rhombohedral indium gallium zinc oxide in R3m, H_i, ordered model, q = +1, n_def = 1×10²⁰ cm⁻³, without phonon-carrier scattering | HSE06 (partly with r2SCAN force constants) + T-matrix and Boltzmann transport (remark: the same calculation in r2SCAN missed its lab check on dopants that give free carriers; the defect's scattering is probably a little low; the real, disordered material conducts heat much less well; rough, as an atom is too loosely held to be harmonic) | mean phonon-defect scattering rate (0.5 THz) 0.074 ns⁻¹ | mean phonon-defect scattering rate (1 THz) 1.2 ns⁻¹ | mean phonon-defect scattering rate (1.5 THz) 8.9 ns⁻¹ | mean phonon-defect scattering rate (2 THz) 43 ns⁻¹ | mean phonon-defect scattering rate (3 THz) 71 ns⁻¹ | mean phonon-defect scattering rate (4 THz) 64 ns⁻¹
clean Cu(111), reaction [C4H10O3P]* + Ru(dmbd)(CO)3 → [C4H10O3P]Ru(dmbd)(CO)2* + CO (Ru(dmbd)(CO)3 = tricarbonyl(2,3-dimethylbutadiene)ruthenium) at a full inhibitor layer of butylphosphonic acid (bound by BuPO3H2 → PC4H10O3* + ½ H2; 5.4 per nm²), less one molecule per cell,, 1.48 nm² supercell, gas pressure 10 Pa | transition-state theory on rev-vdW-DF2//r2SCAN+rVV10 (remark: not checked against measurements; from a constrained structure, not a true saddle; the reference layer relaxed to a lower form; with estimated vibrations) | log10 of the rate constant of the reaction from the adsorbed state in s⁻¹ (250 °C) -23.8